Simulation summary

We ran optB88-vdW on CsTlF2 (Amm2) (remark: doubtful: it relaxed to a cell whose proportions differ from the given one's by over 8%) and found that its enthalpy of formation is -2.45 eV per atom.

We ran WC on Cd3MgSSe3 (P3m1) and found that its V/N is 26.7 Å³/atom.

When ordered In0.75Ga0.25Se (P3m1) (-0.8% strain applied along the [11-20] axis) is calculated with r2SCAN+D3(BJ), the V/N is 28.2 Å³/atom.

We ran r2SCAN meta-GGA on NiRu (Pm-3m) and found that its electronic DOS in a window of about ±0.2 eV centered on the Fermi energy is 1.073 states/eV per atom and its Fermi velocity averaged over the Fermi surface is 4.646 10⁵ m/s.